Simulation summary

When a neutral Li interstitial (Li(i)) in monoclinic Ga2HgS2Se2 (space group C2, #5) (35-atom cell, from the pure elements) is calculated with PET-OMat-S (machine-learned potential), the E_form is -1.8 eV.